[PET-OMat-S (machine-learned potential)] KAlMo2O8 in P-3m1, (10-10) surface, 4.9 Å film: E_surf = 1.81 J m-2
[r2SCAN+rVV10] PbTe(110) surface in No. 225, film 18.1 angstroms in thickness: E_surf = 0.46 J m-2